RPBE//r²SCAN+rVV10 run on hydroxylated (101) surface of α-cristobalite SiO2, 4.9 OH nm⁻², all single silanols, reaction O-Ru(C5H5)* + H2 → O-RuH* + CpH (co-reactant's ligand exchange; following O-H* + RuCp2 → O-Ru(C5H5)* + CpH; the grafted Ru is bonded to one O and one OH of the surface), in-plane supercell area 1.63 nm² (remark: not checked against measurements) finished: adsorption energy before reaction (negative if bound) = -0.05 eV, reaction energy (from the separated reactants to the separated products) = 2.47 eV, reaction energy (from the separated reactants to the separated products, at the best site found) = 2.48 eV, reaction energy (from the separated reactants to the adsorbed products, before desorption) = 0.19 eV, desorption energy of the gaseous product = 2.28 eV
rev-vdW-DF2//r²SCAN+rVV10 run on H-terminated Si(111) with one H per top-layer Si atom, etch step (*Si)3SiCl + HCl(g) → (*Si)2SiCl2 + *SiH (HCl breaking the Si-Si back bond), 1.15 nm² slab cell (remark: not checked against measurements) finished: adsorption energy before reaction (negative if bound) = -0.18 eV
rev-vdW-DF2//r²SCAN+rVV10 run on (2×1) Ge(100) with Cl on every dimer atom, one each, etch step (*Ge)2GeCl2 + Cl2(g) → (*Ge)GeCl3 + *GeCl (Cl2 breaking the Ge-Ge back bond; once the site has reacted with 1 Cl2), 1.28 nm² slab cell (remark: not checked against measurements; includes the strain of a crowded layer) finished: adsorption energy before reaction (negative if bound) = -0.19 eV, reaction energy (from the separated reactants to the product) = -2.01 eV
rev-vdW-DF2//r²SCAN+rVV10 run on otherwise H-saturated Si(001)(2×1), reaction Si2H6(g) → SiH3* + SiH3* (dissociative adsorption) at neighbouring atoms of two dimers in one row (bare Ge and bare Ge), in-plane supercell area 2.36 nm² (remark: not checked against measurements) finished: adsorption energy before reaction (negative if bound) = -0.46 eV, reaction energy (from the separated reactants to the product) = -2.30 eV
r²SCAN+rVV10 run on (110)-oriented Mo surface carrying 50% of a monolayer of O in threefold hollows with 2×1 ordering, reaction NH3 → NH2* + H* (dissociative adsorption), in-plane supercell area 1.12 nm² (remark: not checked against measurements) finished: adsorption energy before reaction (negative if bound) = -1.18 eV, reaction energy (from the separated reactants to the product) = -0.85 eV, reaction energy (from the separated reactants to the product, at the best site found) = -1.54 eV
HSE06-D3(BJ)//r²SCAN+rVV10 run on β-Ga2O3(010), hydroxylated, terminal OH 5.8 nm⁻², bridging OH 5.8 nm⁻², reaction O-H* + SnMe(NMe2)3 → O-SnMe(NMe2)2* + HNMe2 (first ligand exchange), in-plane supercell area 1.37 nm² (remark: not checked against measurements) finished: adsorption energy before reaction (negative if bound) = -1.25 eV, reaction energy (from the separated reactants to the separated products) = -0.76 eV, reaction energy (from the separated reactants to the separated products, at the best site found) = -1.56 eV, reaction energy (from the separated reactants to the adsorbed products, before desorption) = -1.73 eV, desorption energy of the gaseous product = 0.97 eV
ωB97M-V//r²SCAN+rVV10 with a CCSD(T) cluster correction run on β-Si3N4(0001) surface with 6.0 NH2/nm² and 6.0 NH/nm², reaction N-H* + GaEt3 → N-GaEt2* + C2H6 (first ligand exchange), in-plane supercell area 1.50 nm² (remark: not checked against measurements) finished: adsorption energy before reaction (negative if bound) = -1.27 eV, reaction energy (from the separated reactants to the separated products) = -0.99 eV, reaction energy (from the separated reactants to the adsorbed products, before desorption) = -1.31 eV, desorption energy of the gaseous product = 0.31 eV
rev-vdW-DF2//r²SCAN+rVV10 run on Si(001)-(2×1)-Cl surface, one C atom located just below the surface reaction site, reaction SiCl2(g) + Cl* → SiCl3* (insertion in a surface bond) at a surface Si atom, in-plane supercell area 2.36 nm² (remark: not checked against measurements) finished: adsorption energy before reaction (negative if bound) = -0.29 eV, reaction energy (from the separated reactants to the product) = -1.05 eV
ωB97M-V//r²SCAN+rVV10 run on GaN (000-1) surface, 2×2, Ga adatoms, otherwise adsorbate-free, reaction Ga(CH3)3(g) → Ga(CH3)2* + CH3* (dissociative adsorption; Ga(CH3)2 goes to the N rest atom and CH3 to the Ga adatom) at an adatom and the nearest rest atom (bare Ga and bare N), in-plane supercell area 1.05 nm² (remark: not checked against measurements) finished: adsorption energy before reaction (negative if bound) = -2.47 eV, reaction energy (from the separated reactants to the product) = -3.85 eV
RPBE//r²SCAN+rVV10 run on ZnO(10-10) (wurtzite, P6_3mc, clean surface), etch step CH3F(g) → CH3 (on 1 O) + F (on 2 Zn) (CH3F breaking its C-F bond), A_cell = 1.34 nm² (remark: not checked against measurements) finished: adsorption energy before reaction (negative if bound) = -0.03 eV, reaction energy (from the separated reactants to the product) = -0.84 eV
rev-vdW-DF2//r²SCAN+rVV10 run on clean (001) surface of silicon with 2×1 periodicity, reaction GeH4(g) → GeH3* + H* (dissociative adsorption; GeH3 goes to the Si atom and H to the As atom) at the two atoms of one dimer (bare Si and bare As), in-plane supercell area 2.36 nm² (remark: not checked against measurements) finished: adsorption energy before reaction (negative if bound) = -0.16 eV, reaction energy (from the separated reactants to the product, at the best site found) = -1.27 eV
r²SCAN+rVV10 run on otherwise H-covered GaN(0001), with one Al atom in the nearest like top site that isn't bonded to the site, reaction NH3(g) + CH3* → NH2* + CH4(g) (exchange with a surface group; the molecule's H atom bonds to the surface group's C atom, and the rest of the molecule stays on the surface) at a surface Ga atom, H on three top atoms in four, a neighbouring Ga bears H, 1.05 nm² cell (remark: not checked against measurements) finished: adsorption energy before reaction (negative if bound) = -2.03 eV, reaction energy (from the separated reactants to the separated products) = -0.84 eV, reaction energy (from the separated reactants to the adsorbed products, before desorption) = -0.70 eV